First-principles data

Q: What does LAK on r2SCAN geometries give for an O atom (bonded to 2 In, 1 Ga and 1 Zn; to 2 In and 2 Zn without the defect; 3.36 Å from the defect) at an O vacancy holding two H (charge +2; as one H on metal and a hydroxyl; the missing O was bonded to 1 In, 1 Ga and 2 Zn; nearest metals Ga at 1.9 Å, Zn at 2.1 Å, Zn at 2.5 Å, In at 2.6 Å and Ga at 3.5 Å) in amorphous InGaZnO4 (cooled at 3 K/ps) (remark: such values missed their lab check; a learned potential made the glass; includes a lasting rearrangement of the glass)?
A: The oxygen-17 quadrupolar coupling C_Q is -1.98 MHz.